We ran PBEsol+DMFT on tetragonal FeGe2MnY (I-4m2) (+0.75% (001) biaxial strain) and found that its maximum dynamically screened moment of a d shell in the paramagnetic state is 2.385 μB and its maximum instantaneous local moment of a d shell is 2.851 μB.

When Co3Zn2B2 (Cmmm) (no spin) is calculated with HSE06, the atomic volume is 10 Å³/atom.